Simulation summary

transition-state theory on optB88-vdW//r2SCAN+rVV10 run on clean (110) surface of molybdenum, bis(ethylcyclopentadienyl)ruthenium adsorbed on a full inhibitor layer of aniline (bound by aniline → C6H6N* + ½ H2; 2.6 per nm²), 1.54 nm² surface unit cell, gas-phase pressure of 10 Pa (remark: not checked against measurements; with estimated vibrations) finished: log10(θ) at adsorption-desorption equilibrium for the intact molecule, 250 °C, reactions ignored = -6.6